N<sub>O</sub>-H<sub>i</sub> in monoclinic HfO<sub>2</sub> [P2<sub>1</sub>/c, monoclinic] (oxygen site having 3 hafnium neighbours, mean distance 2.08 Å, excess of spin-up over spin-down worth 1 μB at charge +3 and 0 μB at charge +2, charge +3 relaxed to a metastable form) was studied in HSE06 + one-dimensional multiphonon theory (remark: it has rearranged away from the named sites; one charge is never the lowest (negative U); the pair isn't bound at some charges; the host also self-traps holes; the repulsion is overstated; such values missed their lab check badly, and real capture can be far faster), where its hole capture cross section by direct multiphonon emission at 300 K for the defect in charge state +2 equals 4.1e-21 cm², its hole capture cross section by direct multiphonon emission at 150 K for the defect in charge state +2 equals 2.8e-23 cm², its hole capture cross section by direct multiphonon emission at 450 K for the defect in charge state +2 equals 4.9e-20 cm², its C<sub>p</sub> (300 K, direct multiphonon capture, defect charge q = +2 before capture) equals 2.7e-14 cm³/s and its activation energy of the hole capture cross section near 300 K for charge state +2 equals 0.17 eV. Within RPBE//rev-vdW-DF2, CH<sub>3</sub>CH<sub>2</sub>CH* → CH<sub>3</sub>CH<sub>2</sub>C* + H* on Ni(111) (remark: the saddle is mainly another motion than the bond's breaking) is found to have an energy barrier for the surface reaction from the adsorbed initial state of 0.16 eV. Within transition-state theory on rev-vdW-DF2//r²SCAN+rVV10, tricarbonyl(2,3-dimethylbutadiene)ruthenium adsorbed on a full inhibitor layer of trimethoxy(propyl)silane (bound by Si(nPr)(OMe)3 + H* → SiC5H13O2* + CH4O; 2.8 per nm²), less one molecule per cell, on amorphous SiO<sub>2</sub> with 4.1 OH/nm² (1.45 nm² supercell) (remark: not checked against measurements; one patch of a glass that a learned potential made; the slab has a lower form; with estimated vibrations) is found to have an E<sub>a</sub>(molecular desorption, 250 °C) in the Arrhenius rate law of 0.75 eV, a log10 of the first-order rate constant for molecular desorption in s⁻¹ at 150 °C of 9.5, a log10 of the first-order rate constant for molecular desorption in s⁻¹ at 250 °C of 11.2 and a log10 of the first-order rate constant for molecular desorption in s⁻¹ at 350 °C of 12.4. As<sub>Ge</sub>-F<sub>O</sub> in rutile GeO<sub>2</sub> [P4<sub>2</sub>/mnm, tetragonal] (charge 0, atom: Ge with 5 O at 1.82 to 1.87 Å and 1 F at 1.94 Å, 1.9 Å from the defect) was studied in r2SCAN, where its QTAIM atomic charge of Ge in the ground state equals 2.60 e and its change in Ge Bader charge relative to the perfect crystal equals 0.02 e. Within r²SCAN + a wind-force scattering model, the jump of one host Ni atom into a neighboring Ni vacancy in Ni2Si [Pnma] (2.61 Å jump with fractional vector 0.37, 0, 0.27, from the 4c Ni site whose nearest neighbor is Si at 2.32 Å to the 4c Ni site whose nearest neighbor is Si at 2.29 Å) (remark: this method missed its lab check; its sign is often wrong in transition metals) is found to have an electromigration wind-force coefficient K, Z*<sub>wind</sub> × ρ, with j parallel to the jump vector (negative = force in the direction of electron flow) of -78 uOhm cm, a K (= Z<sub>wind</sub>·ρ, j ∥ a, negative along the electron flow) of -64 uOhm cm and a wind-force parameter K = Z*<sub>w</sub> ρ for c-axis current (negative when the electron wind pushes the atom along the electron flow) of -92 uOhm cm. As<sub>i</sub> in Si (μ<sub>tot</sub>(q = 0) = 1 μB, μ<sub>tot</sub>(q = -1) = 0 μB) was studied in r2SCAN, where its configuration coordinate displacement ΔQ for the 0/-1 transition equals 5.61 amu^½ Å and its maximum displacement of any atom between the q = 0 and q = -1 geometries equals 0.61 angstrom. MoF6 adsorbed on a full inhibitor layer of butanethiol (bound by BuSH → C4H9S* + ½ H2; 5.6 per nm²) on bare TiN(100) surface (1.78 nm² supercell) was studied in optB88-vdW//r²SCAN+rVV10 (remark: not checked against measurements; its electronic state is in doubt; the adsorbed precursor is ionized, so this holds only at about one per cell; the reference layer relaxed to a lower form), where its molecular adsorption energy (negative if bound) equals -0.92 eV. Within LDA on r²SCAN+rVV10 geometries, a free-standing (100) slab of antipolar orthorhombic (Pbca) ZrO<sub>2</sub> with 6 cation layers (Miller indices referred to a 10.1 × 5.3 × 5.1 Å cell, under +3% biaxial strain, clean surfaces) (remark: not checked against measurements; it may have no barrier to the lower form; only metastable) is found to have a specific surface energy (mean of both faces, relative to the equally strained crystal) of 1.74 J/m2, an E<sub>rel</sub> (ref. bulk m-phase, P21/c, at zero strain) of 658.1 meV per cation and an abs. face-to-face vacuum-level offset of 0.00 eV.